Task: estimate the HSE06 on r2SCAN+rVV10 geometries result for Hf0.5Zr0.5O2 in the polar orthorhombic Pca2_1 structure with Al replacing 6.25% and Si replacing 3.12% of the cations, charge-balanced by vacancies on 1.56% of the O sites (relaxed lattice parameters and positions (zero stress), one Zr15Hf14Al2SiO63 SQS, no configurational averaging) (remark: not checked against measurements; the polar phase is strongly distorted).
Answer: computed electronic band gap (counting any defect levels) 5.20 eV

Task: estimate the r2SCAN molecular dynamics result for a lattice O atom given an initial recoil energy in MgO (space group Fm-3m) (struck atom bonded to 6 Mg, 35.7 eV transferred, single event, 184 atoms per cell, 0 K, initial momentum along [0.59 -0.85 -1], 46° off the direction to a bonded atom, Mg lying 3.5 Å downrange at a lateral offset of 0.8 Å).
Answer: t(E_pot,max) 66.0 fs, displacement of the primary knock-on atom from its lattice site at maximum potential energy 3.07 Å, minimum Mg–Mg pair separation r_min attained in the simulation box 2.02 Å, Mg–O distance of closest approach in the simulation cell 1.26 Å and minimum O–O pair separation r_min attained in the simulation box 1.21 Å

Task: estimate the r2SCAN-D4//ωB97X-D3(BJ) result for the electron-induced dipolar dissociation of gaseous Mo(O)HCl into O⁻ and rearranged MoHCl⁺ (remark: not checked against measurements).
Answer: thermodynamic threshold energy at 0 K 13.57 eV

Task: estimate the PBE0-D3(BJ)//ωB97X-D3(BJ) result for the gas-phase dissociative ionization e⁻ + SiMe(OEt) → SiMe + OEt⁺ (rearranged) + 2 e⁻ (remark: not checked against measurements).
Answer: thermodynamic threshold energy at 0 K 10.86 eV

Task: estimate the r2SCAN on r2SCAN+rVV10 geometries result for a Si atom (bonded to 3 H and Cl, and to Si of the surface) of intact adsorbed SiH3Cl on bare Pnma-NiSi(010) (shortest cell edge along b) (adsorbed at a surface density of 0.89 × 10¹⁴ per cm²) (remark: the thin slab distorts; the surface is metastable, as it has a lower form; partly dissociated, with a bond stretched by over 18%; at best metastable, as a reacted form is lower).
Answer: ground-state QTAIM charge of Si 1.68 e, Bader charge of Si with the core hole (hole charge included) 0.55 e and Bader electrons gained by the adsorbate upon core-hole creation (overestimates the charge transfer) 1.09

Task: estimate the HSE06+rVV10 on r2SCAN+rVV10 geometries result for Cu adatom on free-standing 1H-MoSe2 monolayer with a Mo monovacancy (remark: not checked against measurements; leaving the opening costs more; this method shows no barrier at that structure).
Answer: trans-sheet penetration energy barrier measured from the as-landed position -0.03 eV

Task: estimate the r2SCAN-D4//ωB97X-D3(BJ) result for gaseous ZnFCl (name: chlorofluorozinc) (remark: this method's mean absolute error is over its lab check's limit).
Answer: vertical IE 11.75 eV

Q: What does LAK on r2SCAN geometries give for an H atom (neighbours Zn at 1.72 Å (which has 3 O), Zn at 1.81 Å (4 O); nearest O at 2.46 and 2.49 Å; H at 2.21 Å) with the most spin in its sphere at an O vacancy holding two H (charge +1; as two H on metals; the missing O was bonded to 1 Ga and 3 Zn; nearest metals Zn at 1.8 Å, Zn at 1.9 Å, Zn at 2.6 Å, Ga at 3.1 Å and In at 3.4 Å) in amorphous-phase InGaZnO4 (remark: a learned potential made the glass; the structure isn't a minimum in HSE06; this form is never the stable one in HSE06)?
A: The s-channel spin population in the atom's projector augmented-wave sphere is 0.182 electrons.

Q: What does r2SCAN with HSE06 band edges give for Zr on Mg's site in rutile MgF2 (space group P42/mnm) (remark: an unsure finite-size correction)?
A: The ZPL for capture of a valence-band hole (initial charge state +1) is 5.26 eV, the lattice relaxation energy for hole capture by the +1 charge state is 1.77 eV, the average phonon energy for hole capture in charge state +1 is 63 meV, the S (Huang–Rhys, lower bound) for h⁺ capture at q = +1 is 28.2, the crossing-point barrier for nonradiative multiphonon hole capture by the center in charge state +1 is 1.72 eV and the free-to-bound emission linewidth at room temperature (hole capture in charge state +1) is 0.86 eV.

Q: What does r2SCAN + Boltzmann transport with a constant mean free path give for Cu2Bi2YO4Se2 (space group I4/mmm) (r2SCAN-optimized geometry) (remark: not checked against measurements)?
A: The [ρ(B) − ρ(0)]/ρ(0) (orbital, B ⊥ J, mean of three axes, Bλ = 100 T nm) is 1.5 %, the [ρ(B) − ρ(0)]/ρ(0) (orbital, B ⊥ J, mean of three axes, Bλ = 1000 T nm) is 49 %, the longitudinal orbital magnetoresistance Δρ/ρ at Bℓ = 100 T nm, averaged over three axes is 0.32 % and the longitudinal orbital magnetoresistance Δρ/ρ at Bℓ = 1000 T nm, averaged over three axes is 6.9 %.

Task: estimate the DFT (r2SCAN) result for interstitial N next to interstitial N in monoclinic HfO2 (space group P21/c) (charge -2, on the O site with 3 Hf at 2.04 to 2.14 Å) (remark: such values missed their lab check).
Answer: initial-state O 1s BE shift vs. pristine bulk (one atom, 3.3 Å from defect center) -0.53 eV, initial-state O 1s core-level binding-energy shift relative to the perfect crystal, averaged over 2 atoms 3.4 Å from the defect center -0.48 eV, initial-state O 1s BE shift vs. pristine bulk (one atom, 3.7 Å from defect center) -0.33 eV, initial-state O 1s BE shift vs. pristine bulk (one atom, 4.1 Å from defect center) -0.51 eV and initial-state O 1s BE shift vs. pristine bulk (one atom, 5.0 Å from defect center) -0.48 eV

Q: What does harmonic transition-state theory on RPBE//rev-vdW-DF2 give for the reaction Mo(PF2)2(PF3)3* → Mo(PF2)2(PF3)2* + PF3* on Mo(110) (remark: a bond is so stretched that an adsorbate may be little more than its pieces; the barrier may be too low, as DFT didn't follow the whole path)?
A: The log₁₀ of the forward rate constant k_f (s⁻¹) at 200 °C is 10.6, the log₁₀ of the forward rate constant k_f (s⁻¹) at 300 °C is 11.0 and the log₁₀ of the forward rate constant k_f (s⁻¹) at 400 °C is 11.3.

Q: What does PBE0-D3(BJ)/SMD//B3LYP-D4 give for the aqueous cleavage of the Si-O bond of Si(OSiH3)F2-OSiH3 (a cluster model of SiO2) by NH2OH (by its O) (3 further explicit waters, etchant at 1 mol/L, associative path) (remark: this method missed its lab check; the change with temperature is unreliable)?
A: The log10 of the pseudo-first-order Eyring rate constant per bond in s⁻¹ at 80 °C and 1 mol/L etchant is 3.2.

Task: estimate the DFT-PBEsol result for substitutional Ti on Si sites at the (011) twin boundary in C54 TiSi2 (0.88 solute atoms per nm², with a the shortest axis and c the longest) (remark: not checked against measurements).
Answer: lowest segregation energy relative to the same kind of site in bulk TiSi2 (negative if bound) -0.12 eV

Task: estimate the DFT-PBEsol result for the band of the symmetric stretch of H bonded to two Si (one mode per cell) at the reacting site after the step Si2H6(g) → Si2H5* + H* (at the two atoms of one dimer (bare Si and bare Si)) on clean Si(001)-2×1 (2.4 nm² cell) (remark: not checked against measurements; the product may have lower forms; rough, from few k-points).
Answer: total in-plane IR intensity per cell (both components added) 42 km/mol

Q: What does r2SCAN+rVV10//rev-vdW-DF2 give for the (201) facet of IrSi (space group Pnma) (outer planes as cut: Ir/Si/Si/Ir at depths of 0.0/0.4/0.7/1.1 Å, axes: 5.6 × 3.3 × 6.3 Å) (remark: not checked against measurements)?
A: The surface energy per unit area is 2.86 J/m².

Task: estimate the r2SCAN+rVV10 result for a surface Al atom (bonded to 9 Al, and to O of the adsorbate; level with the adsorbate-free surface's top heavy atom; one of 3 alike) beside intact adsorbed OH on clean Al(111) surface (adsorbed at a surface density of 0.91 × 10¹⁴ per cm²).
Answer: shortest Al–Al bond 2.74 Å, longest Al-Al bond distance 2.99 Å and surface–adsorbate Al–O bond length 2.03 Å

Q: What does LC-ωPBE-D3(BJ)/SMD//B3LYP-D4 give for acid hydrolysis of the Si–O bond in the SiO2 cluster model Si(OH)3-OSi(OH)F2 by aqueous H3O⁺ (3 added explicit waters, c(etchant) = 1 mol/L, along the associative path) (remark: this method missed its lab check; the change with temperature is unreliable; probably too high, as the hydronium must stay beside the bond)?
A: The log10 of the pseudo-first-order Eyring rate constant per bond in s⁻¹ at 80 °C and 1 mol/L etchant is -1.7 and the log10 of the pseudo-first-order Eyring rate constant per bond in s⁻¹ at 160 °C and 1 mol/L etchant is -0.8.

Task: estimate the HSE06-D3(BJ)//r2SCAN+rVV10 result for the reaction SiHCl3(g) → SiHCl2* + Cl* (dissociative adsorption) at the two atoms of one dimer (bare Si and bare Si) on otherwise H-covered Si(001)-2×1, with one C atom in the nearest like top site that isn't bonded to the site (2.36 nm² cell) (remark: r2SCAN+rVV10 missed its lab check on barriers).
Answer: activation energy with respect to the adsorbed reactant 0.26 eV, transition-state energy relative to the separated reactants -0.36 eV, reverse barrier 2.30 eV and overall kinetic barrier (largest cumulative energy climb between any state and a later one) 0.26 eV

Q: What does DFT (r2SCAN) give for an interstitial nitrogen atom in alpha-AlF3 (space group R-3c) (remark: the spin is unsure; a lower state may be missing; the guest may have taken a host atom's site)?
A: The unpaired electron count at charge +3 is 0.0 and the unpaired electron count at charge -3 is 0.0.

Task: estimate the r2SCAN+rVV10 result for rock salt Al0.67Sc0.33N with Ti on 18.8% of the cation sites and compensating vacancies on 6.25% of the cation sites (stress-free, one quasi-random Al20Sc16Ti9N48 cell).
Answer: effective coordination number around Sc 5.8, average bond length of Sc 2.172 Å, effective coordination number around Al 5.7, average bond length of Al 2.059 Å, effective coordination number around Ti 5.4 and average bond length of Ti 2.057 Å

Q: What does PBE0-D3(BJ) on r2SCAN+rVV10 geometries give for one triplet O2 molecule in a-SiN:H with 20 at.% H (Si44N62H26 model) (in one cell's bottleneck window, ringed by 7 silicon and 7 nitrogen atoms, centered 1.92 Å from the nearest atom of the unperturbed matrix, closest approach 2.18 Å between oxygen and hydrogen) (remark: not checked against measurements; the glass is a bond-switching model; the search can miss sites where the gas takes an electron or reacts; for the intact gas, which may also react with the glass; the gas is partly an ion, which semilocal DFT favours)?
A: The energy barrier for permeation from the gas phase to the highest saddle point on the most favourable path through the glass is 2.44 eV and the migration barrier from the lowest-energy site to the highest saddle point on the most favorable path through the glass is 2.18 eV.

Q: What does scalar-relativistic CCSD(T) give for an isolated neutral Mo–W atom pair (lowest state found, referenced to the free atoms) (remark: not checked against measurements; lacks spin-orbit coupling, which matters here; less sure, as one determinant describes the pair poorly)?
A: The two-body interaction energy at 1.2 Å separation is 73.94 eV, the two-body interaction energy at 1.3 Å separation is 41.54 eV, the two-body interaction energy at 1.4 Å separation is 21.63 eV, the two-body interaction energy at 1.5 Å separation is 9.618 eV and the two-body interaction energy at 2 Å separation is -3.876 eV.

Task: estimate the ωB97M-V/SMD//B3LYP-D4 with 12 explicit outer waters plus a DLPNO-CCSD(T) correction found without them result for [Ga(H2O)6]³⁺(aq) + CHN4⁻(aq) ⇌ [Ga(CHN4)(H2O)5]²⁺(aq) + H2O (ligand, in any protonation state: tetrazolate) (remark: the same calculation in ωB97M-V/SMD missed its lab check; the method's mean absolute error on like measurements is 2.3 log units).
Answer: log K for binding at 25 °C 4.4